Formula, Symmetry, Case, Theory, Remark, Result
beta-Si3N4, "P63/m, hexagonal", "Rh dopant on a Si site (RhSi), charge +1, atom: N with 2 Si at 1.75 to 1.76 Å and 1 Rh at 1.82 Å, 1.8 Å from the defect", PBEsol ΔSCF on r2SCAN geometries, "such values missed their lab check; less sure, as charge may have moved towards the hole", N 1s XPS chemical shift vs. the equivalent site in the defect-free crystal 1.04 eV; N 1s core-level shift with respect to the site-averaged pristine bulk value 0.75 eV
clean (110)-oriented RuAl surface, -, "N atom (bonded to 2 Ru and Al of the surface) of reacted NF3 (split into N (on Al and Ru) and 3 × F (on Al and Ru)), coverage 1.00 per nm²", RPBE ΔSCF on r2SCAN+rVV10 geometries, not checked against measurements; other products may be lower, shift in N 1s core ionisation energy (binding energy plus adsorbate-free surface work function) relative to nitrogen attached to 3 F in NF3 gas -12.25 eV
tungstenite (WS2), "P63/mmc, hexagonal", "pair made of a N dopant on a S site and a S vacancy (NS–VS), 2H polytype, at the measured lattice, charge -1, atom: N with 3 W at 1.99 to 2.05 Å, part of the defect", PBEsol ΔSCF on r2SCAN geometries, such values missed their lab check, N 1s XPS chemical shift vs. N on the S site (q = -1) 0.13 eV
"ZrO2(-111) (monoclinic, hydroxylated, bridging OH at 4.5 nm⁻²)", -, "N atom (bonded to 2 C, and to Zr of the surface) of intact adsorbed pyridine, coverage 0.75 per nm²", PBEsol ΔSCF on r2SCAN+rVV10 geometries, not checked against measurements, core-level N 1s binding-energy shift (relative to N bonded to 2 C in gaseous pyridine) -0.12 eV
GaN, -, "As dopant on a Ga site (AsGa), charge 0, atom: N with 1 As at 1.93 Å and 3 Ga at 1.96 to 2.00 Å, 1.9 Å from the defect", HSE06 ΔSCF on r2SCAN geometries, such values missed their lab check, "E_B(N 1s) − E_B(N 1s, perfect crystal) 0.47 eV"
amorphous HfO2 with 6.7 OH per nm², -, "N atom (bonded to 2 H and C, and to Hf of the surface; donating an H bond to O) of intact adsorbed aniline, coverage 0.84 per nm²", PBEsol ΔSCF on r2SCAN+rVV10 geometries, "not checked against measurements; one small patch, and a learned potential made the glass", ΔBE(N 1s) vs. N bonded to 2 H and C in C6H5NH2(g) -1.02 eV
polar-oriented GaN with SiO2 overlayers, -, N atom (bonded to 4 Ga at 1.94 to 2.05 Å; 2.0 Å from the defect's centre; 1.2 Å into the GaN from the interface at the Ga face (0001) of GaN) at a Ga dangling bond (backed by three N) (charge 0; spin moment 1 μB; 0.6 Å into the GaN from the interface at the Ga face (0001) of GaN) in a stack, HSE06 ΔSCF, atoms' shifts narrowly missed their lab check; one small model of the interface; the mean of any spin-split line, N 1s binding energy shift referenced to the average in the interior of defect-free GaN 0.10 eV
Si3N4 on Si(001), -, N atom (bonded to 1 H at 1.02 Å and 3 Si at 1.79 to 1.88 Å; bonded to the added H; 2.0 Å into the amorphous Si3N4 from the interface) at interstitial H (charge +1; 1.5 Å into the amorphous Si3N4 from the interface) in a stack, HSE06 ΔSCF, atoms' shifts narrowly missed their lab check; one small model of the interface, N 1s binding energy shift relative to the average inside the defect-free amorphous Si3N4 2.33 eV
bare (0001) surface of α-Al2O3, -, "N atom (bonded to 2 C and Zr) of intact adsorbed Zr(NMe2)4, coverage 0.73 per nm²", PBEsol ΔSCF on r2SCAN+rVV10 geometries, not checked against measurements, binding-energy shift of the N 1s photoelectron peak relative to the N site bonded to 2 C and Zr in the gas-phase TDMAZ precursor -0.02 eV
AlN, -, "B dopant on an Al site (BAl), charge 0, atom: N with 1 B at 1.68 Å and 3 Al at 1.93 to 1.94 Å, 1.7 Å from the defect", r2SCAN ΔSCF, such values missed their lab check, "E_B(N 1s) − E_B(N 1s, perfect crystal) 0.23 eV; initial-state contribution to the N 1s core-level shift relative to the perfect crystal 0.37 eV; ΔE_B(N 1s) due to final-state effects (vs. the pristine host) -0.14 eV"
sinoite (Si2N2O), -, "pair made of an Al dopant on a Si site and a N vacancy (AlSi–VN), charge 0, atom: N with 2 Si at 1.69 to 1.70 Å and 1 Al at 1.78 Å, 1.8 Å from the defect", HSE06 ΔSCF on r2SCAN geometries, such values missed their lab check, "E_B(N 1s) − E_B(N 1s, perfect crystal) -0.60 eV"
polar-oriented GaN with Si3N4 overlayers, -, N atom (bonded to 2 Si at 1.74 to 1.76 Å and 1 Ga at 1.90 Å; 3.0 Å from the defect's centre; 1.1 Å into the amorphous Si3N4 from the interface at the Ga face (0001) of GaN) at an N vacancy (charge +1; 1.4 Å into the GaN from the interface at the Ga face (0001) of GaN) in a stack, HSE06 ΔSCF, atoms' shifts narrowly missed their lab check; one small model of the interface, N 1s core-level shift (CLS) referenced to the same atom in the defect-free cell 0.47 eV
OH-terminated amorphous SiO2 (4.1 OH nm⁻²), -, "N atom (in C4H12N2Sn; bonded to 2 C and Sn) of the adsorbed product of the step O-H* + O-Sn(NMe2)3* → (O)2Sn(NMe2)2* + HNMe2 (earlier: Sn(NMe2)4 binds at O-H and loses NMe2 as HNMe2), coverage 0.69 per nm²", r2SCAN ΔSCF on r2SCAN+rVV10 geometries, "not checked against measurements; one small patch, and a learned potential made the glass; the surface is metastable, as it has a lower form; the product may have lower forms", "XPS chemical shift of N 1s relative to nitrogen bonded to 2 C and Sn in gaseous tetrakis(dimethylamino)tin 0.93 eV; N 1s core-electron binding-energy shift excluding final-state relaxation, relative to N coordinated by 2 C and Sn in gas-phase Sn(NMe₂)₄ 1.47 eV; final-state (screening) part of the N 1s shift (relative to N bonded to 2 C and Sn in gaseous Sn(NMe2)4) -0.54 eV"
Mo(110)-(2×1) with 0.5 ML of O in threefold hollow sites, -, "N atom (bonded to 2 C) of intact adsorbed 1,2,4-triazole, coverage 0.89 per nm²", PBEsol ΔSCF on r2SCAN+rVV10 geometries, not checked against measurements, "core-level N 1s binding-energy shift (relative to N bonded to 2 C in gaseous triazole, after adding the adsorbate-free surface's work function) -0.87 eV"
(2×1)-reconstructed Si(100) surface with each dimer atom capped by one F, -, "N atom (bonded to 2 C and Si, and to Si of the surface) of intact adsorbed SiMe3(NMe2), coverage 0.85 per nm²", PBEsol ΔSCF on r2SCAN+rVV10 geometries, not checked against measurements, ΔE_B(N 1s) relative to N bound to one Si and 2 C in gaseous (CH3)3SiN(CH3)2 2.30 eV
clean (110)-oriented NiAl surface, -, "N atom (bonded to 2 C and Si, and to Al of the surface; one of 2 alike) of intact adsorbed SiMe2(NMe2)2, coverage 1.08 per nm²", PBEsol ΔSCF on r2SCAN+rVV10 geometries, not checked against measurements; the hole is probably overscreened in this small cell, N 1s core-level shift relative to N bonded to 2 C and Si in gas-phase SiMe2(NMe2)2 after adding the work function of the adsorbate-free surface 0.95 eV
uncovered (110) face of tungsten, -, "N atom (bonded to 2 C and Si, and to W of the surface) of intact adsorbed SiMe3(NMe2), coverage 0.88 per nm²", RPBE ΔSCF on r2SCAN+rVV10 geometries, not checked against measurements, "shift in nitrogen 1s binding energy, after adding the work function of the surface without adsorbate, from that of N bonded to 2 C and one Si in N,N-dimethyltrimethylsilylamine vapour 0.61 eV"
metal-insulator-metal stack of amorphous HfO2 and amorphous SiO2 with TiN(001) electrodes (oxygen excess of 1.7 nm⁻²), -, "N atom (bonded to 1 Al at 2.02 Å, 4 Ti at 2.14 to 2.23 Å and 1 Hf at 2.33 Å; bonded to the added Al; in the electrode's outer plane against the amorphous HfO2) at Al on Ti's site (in the electrode's outer plane against the amorphous HfO2) in a stack", PBEsol ΔSCF on r2SCAN geometries, atoms' shifts narrowly missed their lab check; one small model of the interface, N 1s core-level shift (CLS) referenced to the same atom in the defect-free cell -0.23 eV; initial-state N 1s binding energy shift relative to the same atom in the defect-free structure -0.32 eV; final-state relaxation contribution to the N 1s BE shift vs. the same atom with no defect 0.09 eV
adsorbate-free Ge(100) with buckled Ge-Ge dimers in a p(2×2) arrangement, -, "N atom (bonded to 2 H and C, and to Ge of the surface) of intact adsorbed aniline, coverage 0.78 per nm²", PBEsol ΔSCF on r2SCAN+rVV10 geometries, not checked against measurements, ΔBE(N 1s) vs. N bonded to 2 H and C in C6H5NH2(g) 0.46 eV
bare Rh(111), -, "N atom (in C2H6N; bonded to 2 C, and to 2 Rh of the surface) of reacted Ta(NMe2)5 (split into C8H24N4Ta (on Rh) and C2H6N (on Rh)), coverage 1.01 per nm²", RPBE ΔSCF on r2SCAN+rVV10 geometries, not checked against measurements; other products may be lower, "N 1s binding energy shift relative to the average over inequivalent N atoms bonded to 2 C and Ta in gas-phase Ta(NMe2)5, with the work function of the adsorbate-free surface added 0.67 eV"
h-BN, P63/mmc, "N on B's site, at the measured lattice, charge 0, atom: N with 3 B at 1.44 Å, 3.0 Å from the defect", PBEsol ΔSCF on r2SCAN geometries, such values missed their lab check, "E_B(N 1s) − E_B(N 1s, perfect crystal) -0.14 eV"
Si3N4 on the polar faces of Al0.25Ga0.75N, -, N atom (bonded to 2 Al at 1.84 to 1.90 Å and 2 Ga at 1.95 to 2.00 Å; 1.8 Å from the defect's centre; 1.3 Å into the Al0.25Ga0.75N from the interface at the metal face (0001) of Al0.25Ga0.75N) at an Al dangling bond (backed by three N) (charge +1; 1.2 Å into the Al0.25Ga0.75N from the interface at the metal face (0001) of Al0.25Ga0.75N) in a stack, PBEsol ΔSCF on HSE06 geometries, atoms' shifts narrowly missed their lab check; one small model of the interface, N 1s core-level shift (CLS) referenced to the same atom in the defect-free cell 0.64 eV; initial-state N 1s binding energy shift relative to the same atom in the defect-free structure 0.66 eV; final-state relaxation contribution to the N 1s BE shift vs. the same atom with no defect -0.02 eV
Al2O3 on (0001)-oriented Al0.25Ga0.75N, -, N atom (bonded to 3 Al at 1.91 to 1.95 Å and 1 Ga at 1.97 Å; 3.5 Å into the Al0.25Ga0.75N from the interface at the N face (000-1) of Al0.25Ga0.75N) in a stack, PBEsol ΔSCF on HSE06 geometries, atoms' shifts narrowly missed their lab check; one small model of the interface; the glass has partly ordered, N 1s core-level shift with respect to the mean binding energy in the Al0.25Ga0.75N interior -0.11 eV; initial-state N 1s binding-energy shift with respect to the average line position in the Al0.25Ga0.75N interior -0.36 eV; final-state screening component of the N 1s XPS shift from the mean line in the bulk-like region of the Al0.25Ga0.75N 0.25 eV
"Ru(0001)-p(2×2)-O (θ = 1/4, hcp sites)", -, "N atom (in C6H14NSi; bonded to 2 C and Si) of reacted SiH3(NiPr2) (split into C6H14NSi (on O and Ru) and 3 × H (on Ru)), coverage 0.99 per nm²", RPBE ΔSCF on r2SCAN+rVV10 geometries, not checked against measurements; other products may be lower, N 1s core-level shift with respect to gaseous SiH3(NiPr2) (its N bound to 2 C and Si) after addition of the adsorbate-free surface work function -0.89 eV
bare Pnma-NiSi(010) (shortest cell edge along b), -, "N atom (in C6H18N3Si; bonded to 2 C and Si; N-C 1.45 Å, N-Si 1.72 Å) of reacted SiH(NMe2)3 (split into C6H18N3Si (on Si) and H (on Ni)), coverage 0.89 per nm²", r2SCAN ΔSCF on r2SCAN+rVV10 geometries, "not checked against measurements; the thin slab distorts; the surface is metastable, as it has a lower form; other products may be lower; the hole is probably overscreened in this small cell", "ΔE_B(N 1s) relative to gas-phase 3DMAS (N bound to 2 C and Si), with Φ of the adsorbate-free surface added to the adsorbate's E_B 0.21 eV; final-state (screening) part of the N 1s shift (relative to N bonded to 2 C and Si in gaseous SiH(NMe2)3, after adding the adsorbate-free surface's work function) -1.73 eV"
uncovered (111) face of iridium, -, "N atom (bonded to H, and to 3 Ir of the surface) of intact adsorbed NH, coverage 0.98 per nm²", r2SCAN ΔSCF on r2SCAN+rVV10 geometries, not checked against measurements, "shift in N 1s core ionisation energy (binding energy plus adsorbate-free surface work function) relative to nitrogen attached to 3 H in NH3 gas -1.92 eV; initial-state N 1s binding energy shift (vs. N bound to 3 H in gaseous NH3, work function of the adsorbate-free surface added) 3.60 eV; screening contribution to the N 1s binding energy shift with respect to N bound to 3 H in gaseous NH3, with the work function of the adsorbate-free surface added -5.52 eV"
clean CoSi2(111) surface with Si–Co–Si trilayer termination, -, "N atom (bonded to 2 C and Si, and to Si of the surface; one of 2 alike) of intact adsorbed SiMe2(NMe2)2, coverage 0.91 per nm²", PBEsol ΔSCF on r2SCAN+rVV10 geometries, not checked against measurements, N 1s core-level shift relative to N bonded to 2 C and Si in gas-phase SiMe2(NMe2)2 after adding the work function of the adsorbate-free surface 1.58 eV
OH-terminated amorphous InGaZnO4 (6.9 OH nm⁻²), -, "N atom (in a molecule with no bond to the surface; bonded to 2 C and Si; accepting an H bond from O) of intact adsorbed SiMe3(NMe2), coverage 0.86 per nm²", PBEsol ΔSCF on r2SCAN+rVV10 geometries, "not checked against measurements; one small patch, and a learned potential made the glass; the surface is metastable, as it has a lower form", ΔE_B(N 1s) relative to N bound to one Si and 2 C in gaseous (CH3)3SiN(CH3)2 -0.16 eV
uncovered (111) face of copper, -, "N atom (bonded to 2 C and Si, and to Cu of the surface) of intact adsorbed SiMe3(NMe2), coverage 1.14 per nm²", r2SCAN ΔSCF on r2SCAN+rVV10 geometries, not checked against measurements; the hole is probably overscreened in this small cell, "shift in nitrogen 1s binding energy, after adding the work function of the surface without adsorbate, from that of N bonded to 2 C and one Si in N,N-dimethyltrimethylsilylamine vapour 0.12 eV; final-state component of the N 1s CLS vs N bonded to 2 C and Si in Me3SiNMe2(g), with the adsorbate-free surface work function Φ added -2.31 eV"
clean (100)-oriented TiN surface, -, "N atom (bonded to 2 C and Hf, and to Ti of the surface; N-C 1.47 Å, N-Hf 2.16 Å, N-surface Ti 2.29 Å) of intact adsorbed HfCp(NMe2)3, coverage 0.86 per nm²", PBEsol ΔSCF on r2SCAN+rVV10 geometries, not checked against measurements; the hole is probably overscreened in this small cell, ΔBE(N 1s) vs. N bonded to 2 C and Hf in HfCp(NMe2)3(g) (adsorbate-free surface work function added) -0.71 eV
hydroxylated (001) face of anatase-phase TiO2 bearing 4.7 terminal OH groups per square nanometer, -, "N atom (in C4H13N2OTi; bonded to 2 C and Ti; one of 2 alike) of the adsorbed product of the step O-Ti(NMe2)3* + H2O → O-Ti(NMe2)2(OH)* + HNMe2 (earlier: Ti(NMe2)4 binds at O-H and loses NMe2 as HNMe2), coverage 0.78 per nm²", r2SCAN ΔSCF on r2SCAN+rVV10 geometries, not checked against measurements; the real surface's full reconstruction is left out; the product may have lower forms, N 1s binding energy shift relative to N bonded to 2 C and Ti in gas-phase TDMAT 0.03 eV; initial-state part of the N 1s shift (relative to N bonded to 2 C and Ti in gaseous Ti(NMe2)4) 1.05 eV; final-state (screening) part of the N 1s shift (relative to N bonded to 2 C and Ti in gaseous Ti(NMe2)4) -1.02 eV
hydroxylated (010) surface of β-Ga2O3 with OH densities of 5.8 nm⁻² (terminal) and 5.8 nm⁻² (bridging), -, "N atom (in C9H24HfN3; bonded to 2 C and Hf; one of 3 alike) of the adsorbed product of the step O-H* + Hf(NEtMe)4 → O-Hf(NEtMe)3* + HNEtMe, coverage 0.73 per nm²", PBEsol ΔSCF on r2SCAN+rVV10 geometries, not checked against measurements; the product may have lower forms, N 1s binding energy shift vs. N bound to 2 C and Hf in gaseous TEMAH -1.03 eV